DFT results

At the HSE06 level, the Sr₂MgS₃ (101̄0) surface in P3̄m1 (10.5 Å thick) shows an average distance from each atom to its closest neighbor of 2.665 Å, a film thickness t from the outermost nuclear positions of 9.404 Å and a shortest interatomic contact of 2.418 Å.

At the r2SCAN level, Ti_Mo (next to 8 Mo and 4 Ru) in Mo₅Ru₈Co in Cm (1 in every 15 substituted) shows an electronic density of states near the Fermi level (within about 0.4 eV) of 0.970 states/eV per atom.

At the optPBE-vdW level, Ga_Ge (site 2 of 5) in Sn₆Ge₅Si in P3m1 (1 in every 15 substituted) (remark: doubtful: it includes the strain energy of another functional's geometry) shows a substitution energy E_sub of -0.44 eV.

At the LDA level, a neutral Cl vacancy (site 2 of 3) in SnCl2 in C2/m (27-atom cell, Cl-rich) (remark: doubtful: it includes the strain energy of another functional's geometry) shows a defect formation enthalpy ΔHf of 3.16 eV.

At the MACE-MPA-0 (machine-learned potential) level, Ir_Mo⁰ in MoIrCo₂ in P4/mmm (vs. pure elements, 32 atoms/cell) shows a defect formation enthalpy ΔHf of 0.94 eV.

At the r2SCAN level, v_Pd⁰ in ScPdAuAg in I4̄m2 (vs. pure elements, 32 atoms/cell) shows a defect formation enthalpy ΔHf of 1.85 eV.

At the r2SCAN level, Ga_Al⁰ (site 2 of 2) in GaAl₂N₃ in C2/m (vs. pure elements, 48 atoms/cell) (remark: doubtful: the cell isn't fully relaxed) shows a defect formation enthalpy ΔHf of 2.62 eV.

At the HSE06 level, the K₂HF (101̄0) surface in R3̄m (6.7 Å thick) shows an E_surf of 0.44 J/m².

At the HSE06 level, F substituting for O (3-fold site) in CaH2PbO2Br2 in Cm (1 in 8) shows a substitution energy E_sub of 1.76 eV.

At the r2SCAN level, N_O (site 4 of 5) in LiHFeAsO₅ in P1̄ (1 in every 20 substituted) (remark: not the ground state) shows a net spin magnetic moment per cell of 19 μ_B and a maximum spin magnetic moment on a single atom of 4.129 μ_B.

According to HSE06, As substituting for Te (site 5 of 6) in MgZn5Te6 in P3m1 (1 in 18) (remark: doubtful: it includes the strain energy of another functional's geometry) has a substitution energy E_sub of 1.75 eV.

According to r2SCAN+D4, a neutral Cu interstitial in Ga6NP5 in C222 (24-atom cell, from the pure elements) has a defect formation enthalpy ΔHf of 2.11 eV.

At the r2SCAN level, Hᵢ⁰ in Sr₂FeTaO₆ in Fm3̄m (vs. pure elements, 30 atoms/cell) (remark: not the ground state) shows a defect formation enthalpy ΔHf of 3.31 eV.

At the r2SCAN level, In_Hg in FrLiHgS₂ in I4̄m2 (dopant: In, 11.1%) shows an a-axis lattice constant of 4.323 Å, a cell length c of 14.49 Å, a ⟨dNN⟩ (dopant site, 4-fold coordination) of 2.479 Å and a relative change in volume per atom of 1.249 %.

According to LDA, the ScTiIr (101̄0) surface in P6̄2m (15.0 Å thick) has an electronic density of states near the Fermi level (within about 0.2 eV) of 1.219 states/eV per atom.

At the HSE06 level, a (110) film of Ba₂ZnIn (~14 Å thick, outermost Ba replaced by Sr) shows a calculated band gap of 0.00 eV.

At the LDA level, Zr₄CN₃ in P3̄m1 shows a calculated band gap of 0.00 eV.

At the LDA level, ScZr₂Fe in Pnma shows an electronic density of states near the Fermi level (within about 0.4 eV) of 1.125 states/eV per atom.

According to r2SCAN, tetragonal perovskite KNbO₃ (remark: doubtful) has a cell length c of 4.102 Å. In the lab, KNbO3 (P4mm) shows a = 3.997, c = 4.063 Å (tetragonal).

At the r2SCAN level, As substituting for Al in Pt2CuAl in P4/mmm (1 in 8) shows an electronic density of states near the Fermi level (within about 0.4 eV) of 0.241 states/eV per atom.

At the r2SCAN level, the (010) surface of NaNiO2 in P21/c (9.0 Å film) shows an average distance from each atom to its closest neighbor of 1.976 Å, a film thickness t from the outermost nuclear positions of 7.858 Å and a shortest interatomic contact of 1.867 Å.

According to mBEEF, W₄Mn₃Cr₅Ge₂Si₂ in Fmm2 has a magnetic moment of 0.67 μB/atom.

At the LDA level, Y_In⁰ in Y₄In₂O in I4/mmm (vs. pure elements, 35 atoms/cell) (remark: doubtful: it includes the strain energy of another functional's geometry) shows a defect formation enthalpy ΔHf of 2.81 eV.

According to LAK, a neutral N interstitial in Pd3Tl2S2 in R-3m (28-atom cell, from the pure elements) (remark: doubtful: it includes the strain energy of another functional's geometry) has a defect formation enthalpy ΔHf of 2.61 eV.